Simulation summary

amorphous indium gallium zinc oxide with an atomic ratio of In:Ga:Zn = 2:1:2, O atom (bonded to 2 In, 1 Ga and 1 Zn at 1.88 to 2.29 Å), defect-free quenched configuration #4 by r2SCAN meta-GGA (remark: such values missed their lab check; a learned potential made the glass) → C_Q(¹⁷O) 2.33 MHz, electric field gradient asymmetry parameter 0.67
amorphous In-Ga oxide (In:Ga = 3:1), O atom (bonded to 3 In; to 4 In without the defect; 2.81 Å from the defect) at an O vacancy (charge +2; the missing O was bonded to 3 In; nearest metals In at 2.2 Å, In at 2.3 Å, In at 2.3 Å, In at 3.6 Å and In at 3.6 Å) by HSE06 on r2SCAN geometries (remark: such values missed their lab check; a learned potential made the glass; the sign means little, as η is near 1) → C_Q(¹⁷O) 4.08 MHz
amorphous InGaZnO4, O atom (bonded to 1 In, 1 Ga and 1 Zn; to 1 In, 1 Ga and 2 Zn without the defect; 2.66 Å from the defect) at an O vacancy holding one H (charge +1; as H on metal; the missing O was bonded to 1 In, 1 Ga and 1 Zn; nearest metals Ga at 1.7 Å, Zn at 2.1 Å, In at 2.3 Å, Zn at 2.8 Å and Zn at 3.0 Å) by HSE06 on r2SCAN geometries (remark: such values missed their lab check; a learned potential made the glass; the sign means little, as η is near 1) → C_Q(¹⁷O) 2.72 MHz
amorphous In-Zn oxide (In:Zn = 2:1), O atom (bonded to 2 In and 1 Zn; 3.29 Å from the defect) at interstitial H (charge -1; as H on metal; nearest metals In at 1.9 Å, In at 2.1 Å, In at 3.6 Å, In at 3.7 Å and In at 3.8 Å) by LAK on r2SCAN geometries (remark: such values missed their lab check; a learned potential made the glass; usually not the lowest form at this charge) → C_Q(¹⁷O) 4.91 MHz
amorphous indium zinc oxide with an atomic In:Zn ratio of 1:3, O atom (bonded to 2 In and 2 Zn; 2.89 Å from the defect) at an O vacancy holding one H (charge -1; as H on metal; the missing O was bonded to 2 In and 2 Zn; nearest metals Zn at 1.8 Å, In at 2.0 Å, In at 2.3 Å, Zn at 2.4 Å and Zn at 3.3 Å) by LAK on r2SCAN geometries (remark: such values missed their lab check; a learned potential made the glass; it may ionize in a larger cell; metals trap two of the electrons, and in HSE06 such forms are almost never as stable as charge +1) → C_Q(¹⁷O) 2.21 MHz
amorphous indium gallium zinc oxide with an atomic ratio of In:Ga:Zn = 1:4:1, O atom (bonded to 1 In and 2 Ga; 3.42 Å from the defect) at an O vacancy (charge +2; the missing O was bonded to 1 In and 2 Ga; nearest metals Ga at 2.4 Å, In at 2.5 Å, Ga at 2.9 Å, Ga at 2.9 Å and Ga at 3.3 Å) by LAK on r2SCAN geometries (remark: such values missed their lab check; a learned potential made the glass) → C_Q(¹⁷O) 5.16 MHz
amorphous Ga2O3 (a-Ga2O3), O atom (bonded to 3 Ga at 1.82 to 1.86 Å), defect-free quenched configuration #3 by r2SCAN meta-GGA (remark: such values missed their lab check; a learned potential made the glass) → C_Q(¹⁷O) 4.90 MHz, electric field gradient asymmetry parameter 0.58
amorphous In-Ga-Zn oxide (In:Ga:Zn = 1:1:2), O atom (bonded to 1 Ga and 2 Zn; to 1 Ga and 3 Zn without the defect; 2.71 Å from the defect) at an O vacancy (charge +2; the missing O was bonded to 1 Ga and 2 Zn; nearest metals Zn at 1.9 Å, Zn at 2.1 Å, Ga at 2.6 Å, Ga at 3.1 Å and Zn at 3.2 Å) by LAK on r2SCAN geometries (remark: such values missed their lab check; a learned potential made the glass) → C_Q(¹⁷O) -2.89 MHz
amorphous indium gallium zinc oxide with an atomic ratio of In:Ga:Zn = 3:2:1, O atom (of a hydroxyl; neighbours Ga at 1.85 Å (which has 4 O), Zn at 2.18 Å (5 O); H at 0.972 Å; 0.97 Å from the defect) at interstitial H (charge +1; as a hydroxyl; nearest metals Ga at 2.4 Å, Zn at 2.5 Å, Ga at 3.1 Å, In at 3.2 Å and Zn at 3.7 Å) by HSE06 on r2SCAN geometries (remark: such values missed their lab check; a learned potential made the glass; the sign means little, as η is near 1) → C_Q(¹⁷O) -6.68 MHz, electric field gradient asymmetry parameter 0.93
amorphous Ga-Zn oxide (Ga:Zn = 1:5), O atom (bonded to 4 Zn; 3.84 Å from the defect) at an O vacancy (charge +2; the missing O was bonded to 4 Zn; nearest metals Zn at 2.1 Å, Zn at 2.3 Å, Zn at 2.3 Å, Zn at 2.4 Å and Zn at 2.9 Å) by r2SCAN meta-GGA (remark: such values missed their lab check; a learned potential made the glass) → C_Q(¹⁷O) 1.63 MHz, electric field gradient asymmetry parameter 0.74
amorphous In-Ga-Zn oxide (In:Ga:Zn = 2:1:1), O atom (bonded to 2 In and 2 Ga at 1.86 to 2.27 Å), defect-free, quenched sample 1 by r2SCAN meta-GGA (remark: such values missed their lab check; a learned potential made the glass) → C_Q(¹⁷O) 2.34 MHz, electric field gradient asymmetry parameter 0.45
amorphous indium gallium oxide with an atomic In:Ga ratio of 1:1, O atom (bonded to 1 In and 2 Ga; 3.79 Å from the defect) at an O vacancy holding one H (charge -1; as H on metal; the missing O was bonded to 1 In and 2 Ga; nearest metals Ga at 1.9 Å, Ga at 2.0 Å, In at 2.2 Å, In at 3.1 Å and Ga at 3.2 Å) by r2SCAN meta-GGA (remark: such values missed their lab check; a learned potential made the glass; it may ionize in a larger cell; metals trap two of the electrons, and in HSE06 such forms are almost never as stable as charge +1) → C_Q(¹⁷O) 4.74 MHz, electric field gradient asymmetry parameter 0.78
amorphous indium zinc oxide with an atomic In:Zn ratio of 1:5, O atom (bonded to 3 In and 2 Zn at 2.04 to 2.40 Å), defect-free quenched configuration #2 by HSE06 on r2SCAN geometries (remark: such values missed their lab check; a learned potential made the glass) → C_Q(¹⁷O) 2.49 MHz
amorphous indium zinc oxide with an atomic In:Zn ratio of 5:1, O atom (bonded to 3 In and 1 Zn; 2.65 Å from the defect) at an O vacancy holding one H (charge +1; as H on metal; the missing O was bonded to 4 In; nearest metals In at 2.2 Å, In at 2.3 Å, In at 2.5 Å, In at 2.7 Å and Zn at 2.9 Å) by LAK on r2SCAN geometries (remark: such values missed their lab check; a learned potential made the glass) → C_Q(¹⁷O) -1.75 MHz
amorphous indium gallium zinc oxide with an atomic ratio of In:Ga:Zn = 10:1:1, O atom (bonded to 3 In at 2.06 to 2.18 Å), defect-free quenched configuration #3 by LAK on r2SCAN geometries (remark: such values missed their lab check; a learned potential made the glass; the sign means little, as η is near 1) → C_Q(¹⁷O) 4.17 MHz
amorphous In-Ga-Zn oxide (In:Ga:Zn = 4:1:1), O atom (bonded to 3 In and 1 Ga; 3.60 Å from the defect) at an O vacancy (charge +2; the missing O was bonded to 3 In and 1 Zn; nearest metals Zn at 2.1 Å, In at 2.4 Å, In at 2.7 Å, In at 2.8 Å and Ga at 3.2 Å) by r2SCAN meta-GGA (remark: such values missed their lab check; a learned potential made the glass; includes a lasting rearrangement of the glass) → C_Q(¹⁷O) 2.76 MHz, electric field gradient asymmetry parameter 0.85
amorphous indium zinc oxide with an atomic In:Zn ratio of 1:1, O atom (bonded to 2 In and 2 Zn at 1.97 to 2.40 Å), defect-free quenched configuration #2 by HSE06 on r2SCAN geometries (remark: such values missed their lab check; a learned potential made the glass) → C_Q(¹⁷O) 3.83 MHz
amorphous indium zinc oxide with an atomic In:Zn ratio of 1:2, O atom (bonded to 2 In and 2 Zn; 3.01 Å from the defect) at interstitial H (charge +1; as a hydroxyl; nearest metals Zn at 2.4 Å, Zn at 2.6 Å, Zn at 2.6 Å, Zn at 2.6 Å and Zn at 2.7 Å) by LAK on r2SCAN geometries (remark: such values missed their lab check; a learned potential made the glass; the structure isn't a minimum in HSE06) → C_Q(¹⁷O) -3.09 MHz
amorphous indium gallium zinc oxide with an atomic ratio of In:Ga:Zn = 1:2:1, O atom (bonded to 1 Ga and 2 Zn; 2.84 Å from the defect) at an O vacancy holding one H (charge +1; as H on metal; the missing O was bonded to 3 Ga; nearest metals Ga at 1.7 Å, Ga at 2.7 Å, Zn at 3.2 Å, Ga at 3.3 Å and Zn at 3.5 Å) by LAK on r2SCAN geometries (remark: such values missed their lab check; a learned potential made the glass) → C_Q(¹⁷O) 4.04 MHz
amorphous indium gallium zinc oxide with an atomic ratio of In:Ga:Zn = 1:3:6, O atom (bonded to 2 Ga and 2 Zn; 2.83 Å from the defect) at interstitial H (charge -1; as H on metal; nearest metals Ga at 1.6 Å, Zn at 1.9 Å, Ga at 2.5 Å, Zn at 3.2 Å and Zn at 3.5 Å) by r2SCAN meta-GGA (remark: such values missed their lab check; a learned potential made the glass; usually not the lowest form at this charge; the sign means little, as η is near 1) → C_Q(¹⁷O) 2.60 MHz, electric field gradient asymmetry parameter 0.91
amorphous indium gallium zinc oxide with an atomic ratio of In:Ga:Zn = 5:1:3, O atom (bonded to 4 Zn at 1.94 to 2.03 Å), defect-free quenched configuration #3 by r2SCAN with semicore states (remark: such values missed their lab check; a learned potential made the glass) → C_Q(¹⁷O) 3.19 MHz
amorphous In-Ga-Zn oxide (In:Ga:Zn = 3:1:1), O atom (bonded to 2 In and 2 Zn; to 2 In and 1 Zn without the defect; 2.79 Å from the defect) at interstitial H (charge -1; as H on metal; nearest metals Zn at 1.7 Å, In at 1.9 Å, Zn at 2.3 Å, In at 2.7 Å and In at 3.3 Å) by HSE06 on r2SCAN geometries (remark: such values missed their lab check; a learned potential made the glass; usually not the lowest form at this charge; includes a lasting rearrangement of the glass) → C_Q(¹⁷O) 3.03 MHz
amorphous indium gallium zinc oxide with an atomic ratio of In:Ga:Zn = 4:2:3, O atom (bonded to 2 In and 1 Ga; 3.18 Å from the defect) at interstitial H (charge +1; as a hydroxyl; nearest metals In at 2.7 Å, Ga at 2.7 Å, In at 2.8 Å, In at 2.8 Å and Ga at 3.2 Å) by r2SCAN meta-GGA (remark: such values missed their lab check; a learned potential made the glass; the sign means little, as η is near 1) → C_Q(¹⁷O) 3.18 MHz, electric field gradient asymmetry parameter 0.94
amorphous indium gallium zinc oxide with an atomic ratio of In:Ga:Zn = 1:3:2, O atom (bonded to 1 Ga and 2 Zn; to 1 In, 1 Ga and 2 Zn without the defect; 1.90 Å from the defect) at an O vacancy holding one H (charge -1; as H on metal; the missing O was bonded to 2 Ga and 1 Zn; nearest metals Zn at 1.2 Å, Ga at 1.8 Å, Ga at 2.2 Å, Zn at 3.1 Å and Zn at 3.6 Å) by r2SCAN meta-GGA (remark: such values missed their lab check; a learned potential made the glass; metals trap two of the electrons, and in HSE06 such forms are almost never as stable as charge +1; includes a lasting rearrangement of the glass) → C_Q(¹⁷O) 4.61 MHz, electric field gradient asymmetry parameter 0.50